With binary-encounter-Bethe (BEB) theory on G0W0 levels//ωB97X-D3(BJ), we obtain for gaseous ScHCl2 (name: dichlorohydridoscandium) (remark: not checked against measurements) a total electron-impact ionization cross section at 12 eV of 0.143 Å², a total electron-impact ionization cross section at 15 eV of 1.93 Å², a total electron-impact ionization cross section at 20 eV of 4.79 Å², a total electron-impact ionization cross section at 30 eV of 8.21 Å², a total electron-impact ionization cross section at 50 eV of 10.6 Å² and a total electron-impact ionization cross section at 70 eV of 11.0 Å².
Calculations on an ordered monolayer of the carboxylic acid C12H24O3 (R-COOH → RCOO* + ½ H2, R = 11-hydroxyundecyl) on (111) face of bare rhodium with rev-vdW-DF2 (remark: this kind of calculation missed its lab check) yield a packing density with the lowest energy per molecule (out of 4.02, 4.6 and 5.36) of 4.02 molecules/nm².
With HSE06 on r2SCAN geometries, we obtain for cubic AsIn [F-43m, #216] (under (001)[110] shear, all other stress components relaxed) (remark: the same calculation in r2SCAN missed its lab check) an ideal shear strength (estimated at r2SCAN's peak strain) of 8.25 GPa.
With PBEsol on HSE06 geometries, we obtain for the O_{C}-Sc_{Si} complex in 4H-CSi (4H polytype, charge 0, spin 1/2, on the hexagonal site of C and the quasi-cubic site of Si, about C1 symmetry, nucleus: Si with 4 C at 1.83 to 1.90 Å, 3.06 Å from the atom with the most spin) (remark: the isotropic part lacks core polarization) an isotropic ²⁹Si hyperfine coupling a of -22.7 MHz and an axial ²⁹Si hyperfine coupling b (A∥ = a + 2b) of -0.81 MHz.
Calculations on the Li_{Zn}-F_{i} complex in monoclinic GaInO4Zn [P2/m, #10] (Ga and Zn ordered in rows, charge -1, spin 1/2, about C1 symmetry, nucleus: O with 2 Ga at 1.82 to 2.14 Å and 1 Zn at 2.12 Å, with the most spin) with r2SCAN on HSE06 geometries yield a quadrupole coupling eQVzz/h of ¹⁷O of -9.15 MHz and a net spin on the atom (in its Voronoi cell) of 0.626 electrons.
Calculations on a metal with a share of the trapped electrons at an O vacancy (charge 0) in amorphous In-Ga-Zn oxide (In:Ga:Zn = 2:1:3) with LAK ΔSCF on r2SCAN geometries (remark: not checked against measurements; a learned potential made the glass; some sites may ionize in a larger cell; some sites include a lasting rearrangement of the glass) yield a core-level In 3d binding-energy shift (relative to its element's mean in the defect-free film, mean over 24 sites where that is In) of -0.43 eV, a core-level In 3d binding-energy shift (relative to its element's mean in the defect-free film, lowest of 24 sites where that is In) of -0.77 eV, a core-level In 3d binding-energy shift (relative to its element's mean in the defect-free film, highest of 24 sites where that is In) of 0.03 eV, a scatter (1σ) of the core-level In 3d binding-energy shift (over 24 sites where that is In) of 0.24 eV, a core-level In 3d binding-energy shift (relative to its element's mean in the defect-free film, mean over the 4 sites where it's bonded to 3 O) of -0.38 eV and a core-level In 3d binding-energy shift (relative to its element's mean in the defect-free film, mean over the 15 sites where it's bonded to 4 O) of -0.40 eV.
With CCSD(T)//ωB97X-D3(BJ), we obtain for the gas-phase dissociative electron attachment e⁻ + NbCl4(NHMe) → NbCl4⁻ + NHMe (remark: not checked against measurements; a large triples correction) a thermochemical threshold energy at 0 K of 0.20 eV.
With r2SCAN+rVV10, we obtain for the band of the Si-O stretch of OH bonded to Si (mixed with the bend of OH bonded to Si; motion of the slab's own bonds; 5 modes per cell) at the reacting site before the step O-H* + SiH2I2 → O-SiH2I* + HI on α-cristobalite SiO2(101) slab bearing 4.9 single silanols (≡Si-OH) per square nanometer of surface (in-plane cell area of 1.6 nm²) (remark: such values missed their lab check in r2SCAN+rVV10) a harmonic wavenumber of the band's lowest mode of 891 cm-1 and a harmonic wavenumber of the band's highest mode of 957 cm-1.
Calculations on a surface Zn atom (bonded to 3 O, and to N of the adsorbate; 1.2 Å below the adsorbate-free surface's top heavy atom; one of 2 alike) beside the adsorbed product of the step O-H* + Sn(tBu)(NMe2)3 → O-Sn(tBu)(NMe2)2* + HNMe2 on hydroxylated wz-ZnO(0001) (5.6 μ-OH nm⁻²) (at a coverage of 0.92/nm²) with r2SCAN ΔSCF on r2SCAN+rVV10 geometries (remark: its lab check passed, but had no case like this; the slab has an unscreened polarization field; the slab's own field lowers the top's lines by roughly 0.2 eV against the substrate's; its calibration, in a metal, may not carry over; the product may have lower forms) yield a core-level Zn 2p3/2 binding energy (from the vacuum level of the adsorbate-free surface, calibrated to one measured line) of 1024.16 eV.
Calculations on a Ni_{i} center in cuprite Cu2O (at the energy minimum of the migration path) with DFT-PBEsol (remark: a rival form or path lies close; the supercell may bias an open shell's anisotropy; not checked against measurements) yield a lowest principal value of the elastic dipole (positive if it expands the crystal) (charge +1, Fermi level at the valence band top) of 6.1 eV, a middle principal value of the elastic dipole (positive if it expands the crystal) (charge +1, Fermi level at the valence band top) of 6.1 eV and a highest principal value of the elastic dipole (positive if it expands the crystal) (charge +1, Fermi level at the valence band top) of 7.0 eV.
Calculations on the H_{i}-H_{i} complex in rutile (O2Ti) (charge 0, spin 1, about C1 symmetry, nucleus: Ti with 6 O at 1.99 to 2.04 Å, 7.49 Å from the atom with the most spin) with r2SCAN on HSE06 geometries yield a net spin on the atom (in its Voronoi cell) of 0.483 electrons.
Calculations on the aqueous cleavage of the In-As bond of In(OH)2(H2O)-AsH2 (a cluster model of InAs) by HBr (3 further explicit waters, etchant at 1 mol/L, its parts already together, a path on which the metal first binds the new group) with r2SCAN-D4/SMD//B3LYP-D4 (remark: this method missed its lab check; in ωB97M-V/SMD it lies below a neighboring minimum, so is no barrier from that side; includes the metal's uptake of water; the metal may hold too few waters) yield a Gibbs energy of the third transition state relative to the separated reactants (In-As breaks, 25 °C) of -22.2 kJ/mol.
Calculations on the band of the rock of CH3 bonded to Si (mixed with the wag of SiH2 bonded to C and Ge; 2 modes per cell) at the reacting site after the step SiH3CH3(g) → SiH2CH3* + H* (at the two atoms of one dimer (bare Ge and bare Ge)) on clean Ge(001)-2×1 (2.6 nm² cell) with DFT-PBEsol (remark: the product may have lower forms) yield a harmonic wavenumber (intensity-weighted mean) of 818 cm-1.
With r2SCAN on HSE06 geometries, we obtain for the Ti_{Hf}-H_{i} complex in hafnon (HfO4Si) (charge 0, spin 1/2, about C1 symmetry, nucleus: O with 1 Si at 1.61 Å, 1 Ti at 2.03 Å and 1 Hf at 2.20 Å, 2.03 Å from the atom with the most spin) a quadrupole coupling eQVzz/h of ¹⁷O of 2.96 MHz and a net spin on the atom (in its Voronoi cell) of 0.023 electrons.
With rev-vdW-DF2, we obtain for Re_5 cluster on monolayer MoSe2 (unreacted with the surface) (remark: the same calculation in r2SCAN+rVV10 missed its lab check) an energy of the heaped or upright form less the flat-lying form of -1.81 eV.
With HSE06 on r2SCAN+rVV10 geometries, we obtain for wurtzite-structure AlN containing 8.33 at.% strontium and 8.33 at.% silicon relative to total cations (zero stress, one Al40Sr4Si4N48 special quasirandom structure (SQS)) (remark: this method missed its lab check) a theoretical band gap (counting any defect levels) of 4.12 eV.